Computed values

According to WC, BaPb2SrO4 (space group P4/mmm) (remark: doubtful: it includes the strain energy of another functional's geometry) has a ΔE_mix vs. Pm-3m Ba3SrO4 and Pm-3m Pb3SrO4 of -16.36 meV per atom.